Calculated properties

monoclinic In5GaP6 (Cm), neutral P vacancy defect (site 3 of 6), supercell of 36 atoms by HSE06 => computed largest spacing between adjacent energy levels near the Fermi level 1.089 eV, computed occupied-unoccupied gap 0.000 eV